## MgAgCl3 (space group R-3), (11-20) surface, 6.5 Å film
r²SCAN results
ionisation energy: 7.27 eV

## palladium(II) sulfide (space group P6_3/mmc), (11-20) slab, 9.0 Å thick
r²SCAN results
remark: doubtful: it includes the strain energy of another functional's geometry
surface formation energy: 0.57 J m⁻²

## pentavanadium octasulfide (space group C2/m), cobalt at the vanadium position (Co_V) (site 1 of 3), 1-in-10 replacement
optPBE-vdW results
remark: doubtful: it includes the strain energy of another functional's geometry
substitution energy: 1.49 eV

## Cs4RbCuSb2 (space group R-3m), neutral antimony vacancy (VSb), 32-atom supercell, referenced to the pure elements
PBEsol results
ΔEf: 3.12 eV

## Ba3SSe2 (space group C2/c), antimony at the sulfur position (SbS), 1-in-6 replacement
HSE06 results
remark: doubtful: two programs disagree under PBEsol
largest atomic spin magnetic moment: 0.588 μ_B

## Al5P2As2Sb (space group R3m)
HSE06 results
volume per atom: 23.1 A^3/atom

## LaScPd6 (space group P4/mmm), neutral scandium-on-palladium antisite (ScPd) (next to 8 Pd and 4 Sc), 32 atoms/cell
r2SCAN+SOC results
density of states within about 0.4 eV of the Fermi energy: 0.229 states/eV per atom

## scandium(II) oxide (space group R-3m), tantalum at the scandium position (TaSc) (6-fold site), 7.14% Ta-doped
r²SCAN results
a-axis lattice constant: 3.312 angstrom
lattice parameter c: 17.99 angstrom
avg. dopant–NN distance (6 neighbors): 2.091 angstrom
ΔV_atom/V_atom: 0.151 %

## Ba4CaSn3O12 (space group Im-3m), neutral O vacancy (next to 1 Ca and 1 Sn), 40-atom cell, from the pure elements
HSE06 results
remark: doubtful: it includes the strain energy of another functional's geometry
ΔEf: -1.88 eV

## SrAg2GaS4, (100) thin film, film thickness ~10 Å, plane indexed on the ordered lattice, O replacing the outermost S atoms
PBEsol results
mean distance to the closest neighbouring atom: 2.221 angstrom
separation of the outermost nuclei along the surface normal: 8.216 angstrom
dNN between a substituted site and the rest of the film: 1.842 angstrom

## YAl2InN4 (space group P2/m)
r2SCAN+rVV10 results
E_f: -1.13 eV atom⁻¹

## Cd5STe4 (space group Cm), (010) surface, 6.8 Å film
N12 results
remark: doubtful: it includes the strain energy of another functional's geometry
surface formation energy: 0.20 J m⁻²

## Zr2S3 (space group C2/m), neutral zirconium vacancy (VZr) (site 1 of 3), 30 atoms/cell
TM results
density of states within about 0.4 eV of the Fermi energy: 0.373 states/eV per atom

## Y6Co3PdAu2C3 (space group C2/m)
PBEsol results
density of states within about 0.4 eV of the Fermi energy: 0.477 states/eV per atom
ΔH_mix relative to Y2CoPdC (P4/mmm) and Y2CoAuC (P4/mmm): -0.159 meV per atom

## LaPtBN (space group P4/nmm), (100) slab, 3.8 Å thick
r²SCAN results
mean distance to the closest neighbouring atom: 1.856 angstrom
slab thickness between the outermost nuclei: 1.851 angstrom
separation of the closest pair of atoms: 1.443 angstrom

## BeCdSi2P4 (space group I-4)
r²SCAN results
volume per atom: 18.9 A^3/atom

## K2BaTa3O9 (space group P-3m1), tungsten at the tantalum position (WTa) (site 2 of 2), 1-in-6 replacement
HISS results
density of states within about 0.4 eV of the Fermi energy: 0.140 states/eV per atom

## Co6Ga5Al (space group Cmmm), (010) slab, 18.1 Å thick
PBEsol results
work function φ: 4.95 eV

## NaAgF4 (space group I4/mcm), neutral oxygen in an interstitial position (O_i), 24-atom supercell, referenced to the pure elements
TM results
remark: doubtful: it includes the strain energy of another functional's geometry
ΔEf: 1.98 eV

## HfTaS2Se2 (space group P2/m), isolated sheet, 2L
rev-vdW-DF2 results
remark: doubtful
work function φ: 5.21 eV

## Pd4NiCu3 (space group P4/mmm), neutral copper vacancy (VCu) (site 3 of 3), 32 atoms/cell
PBEsol+DMFT results
largest lasting magnetic moment of any d shell in the paramagnetic regime: 0.913 μ_B
maximum short-time (τ = 0) d-shell moment: 1.060 μ_B

## ScRu4Sn3 (space group I4/mmm), aluminum at the tin position (AlSn) (site 2 of 2), 1-in-12 replacement
HSE06 results
substitution energy: -0.99 eV

## InGaAsSb (space group Cm), (010) slab, 6.5 Å thick
LDA results
remark: doubtful: it includes the strain energy of another functional's geometry
surface formation energy: 0.61 J m⁻²

## InGa3Se3S, neutral Ga-on-In antisite in a sheet, 32-atom cell
r²SCAN results
separation of the outermost nuclei along the surface normal: 5.087 angstrom
average outward displacement of the defect's nearest neighbors: -0.160 angstrom
greatest distance moved by any host atom: 0.175 angstrom